First-principles data

orthorhombic Ba2Zn4Ga3Ge (C222, orthorhombic), neutral Ge on the Ga site (5-fold site), cell size N_atoms = 30 by r²SCAN+rVV10+SOC => density of states N(E) averaged over approximately EF ± 0.4 eV 0.386 states/eV per atom
rhombohedral SnGe7 (R3, rhombohedral) by vdW-DF3-opt2 => density of states N(E) averaged over approximately EF ± 0.4 eV 0.250 states/eV per atom
tetragonal Pt3Al (P4/mbm, tetragonal), Ca on the Pt site (site 3 of 3), 1-in-24 replacement by GGA-PBEsol (remark: doubtful: a label or description may not fit the structure that was computed) => density of states N(E) averaged over approximately EF ± 0.4 eV 0.465 states/eV per atom
monoclinic Ti2PdSi2 (C2/m, monoclinic), neutral vacant Ti site (site 1 of 2), cell size N_atoms = 30 by r²SCAN+rVV10+SOC => density of states N(E) averaged over approximately EF ± 0.4 eV 0.566 states/eV per atom
monoclinic CaMg8Al4 (C2/m, monoclinic), neutral Mg on the Al site, cell size N_atoms = 26 by r2SCAN meta-GGA => density of states N(E) averaged over approximately EF ± 0.4 eV 0.369 states/eV per atom
cubic MgIrRhAl (F-43m, cubic), neutral Al on the Ir site, cell size N_atoms = 32 by GGA-PBEsol => density of states N(E) averaged over approximately EF ± 0.4 eV 0.231 states/eV per atom
monoclinic NiPd3Au3In2 (Cm, monoclinic) by HSE06 hybrid DFT => density of states N(E) averaged over approximately EF ± 0.4 eV 0.288 states/eV per atom, enthalpy of mixing ΔH_mix from the C2/m end members Pd4Au3In2 and Ni4Au3In2 14.84 meV/atom
orthorhombic Ba2Au3Zn4Sn (C222, orthorhombic), Cu on the Zn site (site 2 of 3), 1-in-12 replacement by GGA-PBEsol => density of states N(E) averaged over approximately EF ± 0.4 eV 0.480 states/eV per atom
monoclinic TaNb4Ga3 (C2/c, monoclinic) by MS-PBEl => density of states N(E) averaged over approximately EF ± 0.4 eV 0.641 states/eV per atom
hexagonal Ti4C2SbP (P-6m2, hexagonal), neutral Sb on the P site, cell size N_atoms = 32 by r2SCAN meta-GGA => density of states N(E) averaged over approximately EF ± 0.4 eV 0.496 states/eV per atom
Ba6PtNi (P-31c), Co substituting for Pt, 1 in 4 by r2SCAN meta-GGA => density of states N(E) averaged over approximately EF ± 0.4 eV 0.869 states/eV per atom
cubic Hf6Zr2N (Fm-3m, cubic) by HSE06 hybrid DFT => density of states N(E) averaged over approximately EF ± 0.4 eV 0.781 states/eV per atom